Computed values

Q: What does GGA-PBEsol give for cubic TmPdSb [F-43m, no. 216]?
A: The magnetic moment is 0.52 μB/atom.

Q: What does r²SCAN give for orthorhombic ScCoBC [Pmm2, no. 25] (superlattice with 2/2 periodicity)?
A: The density of states within about 0.4 eV of the Fermi level is 0.525 states/eV per atom.

Q: What does r²SCAN give for hexagonal HfGa2 [P6/mmm, no. 191]?
A: The density is 10.27 g/cm³, the mean distance to the nearest neighbour is 2.552 Å, the lattice constant a is 4.070 Å, the lattice constant c is 3.583 Å and the mean distance from Hf to its 14 nearest neighbours is 3.045 Å.

Task: estimate the r²SCAN result for orthorhombic ordered Pd3Se0.5S0.5 [Amm2, no. 38] (superlattice with 1/1 periodicity).
Answer: density of states within about 0.4 eV of the Fermi level 0.504 states/eV per atom

Task: estimate the HSE result for tetragonal YNbO4 [I41/a, no. 88].
Answer: onset of strong absorption (10 per μm) 5.841 eV, reflectance at 589 nm 12.71 %, refractive index at 589 nm 2.108, extinction coefficient at 589 nm 0.000, refractive index at 193 nm 2.962 and extinction coefficient at 193 nm 0.821

Task: estimate the r²SCAN result for Cu2AuGaSe2S2 [Fmm2] (1 + 1 superlattice).
Answer: volume 20.6 Å³/atom

Q: What does HSE give for tetragonal MgZnC [P4/nmm, no. 129] (superlattice with 1/1 periodicity)?
A: The onset of strong absorption (10 per μm) is 3.198 eV, the reflectance at 589 nm is 25.87 %, the refractive index at 589 nm is 3.056, the extinction coefficient at 589 nm is 0.200, the refractive index at 193 nm is 2.669 and the extinction coefficient at 193 nm is 1.896.

Q: What does TPSS give for tetragonal Zr2WAu [P4/mmm, no. 123]?
A: The theoretical band gap is 0.00 eV.

Task: estimate the GGA-PBEsol result for monoclinic La2Ir2AlGa2 [Cm, no. 8].
Answer: volume 20.1 Å³/atom

Q: What does WC give for tetragonal CdY3Al2 [P4/mmm, no. 123]?
A: The density of states within about 0.4 eV of the Fermi level is 0.585 states/eV per atom.

Task: estimate the RPA@r²SCAN result for B1 SrO.
Answer: formation energy -3.03 eV/atom
When it is measured, the formation enthalpy is -141.1 kcal/mol (298 K).

Task: estimate the HSEsol result for MnCoZn2 [P4/mmm].
Answer: theoretical band gap 0.00 eV

Q: What does GGA-PBEsol give for SrMgNiPdSi2 [P2/m] (1 + 1 superlattice)?
A: The volume is 18.1 Å³/atom.

Task: estimate the r²SCAN result for rhombohedral NbTaCo3Ir [R3m, no. 160].
Answer: lattice constant a 4.728 Å, lattice constant c 12.77 Å, density 12.96 g/cm³, mean distance to the nearest neighbour 2.532 Å and mean distance from Ir to its 6 nearest neighbours 2.528 Å

Task: estimate the LDA result for GeGaBiSe [P3m1] (remark: doubtful: it includes the strain energy of another functional's geometry).
Answer: formation energy -0.14 eV/atom

Task: estimate the HSE result for tetragonal Yb2Eu2Bi2O [I4/mmm, no. 139] (superlattice with 1/1 periodicity) (remark: 4f moments left out).
Answer: magnetic moment 2.00 μB/atom

Task: estimate the r²SCAN result for monoclinic ordered HgSn0.5Ge0.5AsP [C2, no. 5] (superlattice with 1/1 periodicity).
Answer: mean distance from P to its 4 nearest neighbours 2.510 Å and mean distance from As to its 4 nearest neighbours 2.591 Å

Task: estimate the r²SCAN result for hexagonal Ba2CuAgSb2 [P-6m2, no. 187] (superlattice with 1/1 periodicity).
Answer: theoretical band gap 0.17 eV

Q: What does HSE06+BSE give for trigonal K6OSeS [P3m1, no. 156] (superlattice with 1/1 periodicity)?
A: The binding energy of the lowest direct exciton is 0.750 eV and the energy of the lowest bright exciton is 2.148 eV.

Q: What does PET-OMat-S (machine-learned potential) give for monoclinic Fe3CoPt2 [P2/m, no. 10]?
A: The formation energy is -0.15 eV/atom.

Q: What does r²SCAN give for monoclinic Nb2V2Pt [P2/c, no. 13] (superlattice with 2/2 periodicity)?
A: The volume is 15.5 Å³/atom.

Q: What does HSE give for InCl [Fm-3m]?
A: The theoretical band gap is 2.20 eV.

Task: estimate the GGA-PBEsol result for KSbSTe [P21/m].
Answer: mean distance from Sb to its 6 nearest neighbours 2.926 Å

Task: estimate the SevenNet-0 (machine-learned potential) result for Cr6CuPt [Pm-3] (1 + 1 superlattice).
Answer: volume 12.2 Å³/atom

Q: What does r²SCAN+rVV10 give for tetragonal TaNb2WGa2 [P4mm, no. 99] (superlattice with 2/2 periodicity) (remark: doubtful: it includes the strain energy of another functional's geometry)?
A: The formation energy is -0.15 eV/atom.

Task: estimate the GGA-PBEsol result for Na2Cu2BrClI2 [P3m1] (1 + 1 superlattice).
Answer: volume 29.1 Å³/atom

Q: What does PET-OMat-S (machine-learned potential) give for monoclinic LuScNAs [P21/m, no. 11] (superlattice with 2/2 periodicity)?
A: The shear modulus (Hill average) is 62.87 GPa, the Young's modulus (Hill average) is 160.1 GPa, the Poisson's ratio (Hill average) is 0.273, the longitudinal speed of sound in a polycrystal is 5.121 km/s, the transverse speed of sound in a polycrystal is 2.862 km/s and the elastic Debye temperature is 371.1 K.

Q: What does r²SCAN give for AlN (remark: doubtful: two programs disagree under PBEsol)?
A: The hole mass (harmonic mean over directions) is 0.705 m_e.

Q: What does TPSS give for tetragonal SrNiRuSi2 [I-4m2, no. 119]?
A: The density of states within about 0.4 eV of the Fermi level is 0.433 states/eV per atom.

Task: estimate the PET-OMat-S (machine-learned potential) result for monoclinic MoWIrPt5 [Cm, no. 8] (superlattice with 2/2 periodicity).
Answer: shear modulus (Hill average) 98.00 GPa, Young's modulus (Hill average) 262.5 GPa, Poisson's ratio (Hill average) 0.339, longitudinal speed of sound in a polycrystal 4.545 km/s, transverse speed of sound in a polycrystal 2.242 km/s and elastic Debye temperature 301.1 K

Task: estimate the PET-MAD-S 1.6 (machine-learned potential) result for MgCdScN [P2/m] (1 + 1 superlattice).
Answer: formation energy -0.08 eV/atom

Task: estimate the GGA-PBEsol result for triclinic LaYFe2C4 [P1, no. 1] (superlattice with 2/2 periodicity) (remark: doubtful).
Answer: mean distance from La to its 14 nearest neighbours 2.837 Å